Simulation summary

| formula | case | functional | remark | stable charge across the gap of Si [e] |
|---|---|---|---|---|
| O dangling bond (backed by one Si) with F in place of the O near the interface of SiO2 on Si(001) | 4.0 Å into the amorphous SiO2 from interface 1 | HISS | one site in one model; shallow levels aren't counted | 0.00 |